Calculated properties

fluorine adatom on fluorine-precovered molybdenum (321) (7.2 × 10¹⁴ preadsorbed atoms/cm²), simulation cell of 1.11 nm² in the surface plane by RPBE//rev-vdW-DF2 (remark: the same calculation in rev-vdW-DF2 missed its lab check on clean surfaces) -> energy of adsorption (negative = exothermic) -4.57 eV, adsorption energy penalty vs. the clean surface (positive = weaker binding) 0.79 eV